| Crystal | Symmetry | Case | Theory | Remark | Te 3d core-level shift relative to the perfect crystal [eV] | Initial-state contribution to the Te 3d core-level shift relative to the perfect crystal [eV] | Core-hole screening component of the tellurium 3d XPS chemical shift vs. the defect-free crystal [eV] |
|---|---|---|---|---|---|---|---|
| zinc-blende CdTe | F-43m | Bi on Cd's site, charge +1, atom: Te with 3 Cd at 2.88 Å and 1 Bi at 3.02 Å, 3.0 Å from the defect | r²SCAN ΔSCF | such values missed their lab check, which had only other elements | 0.31 | 0.52 | -0.21 |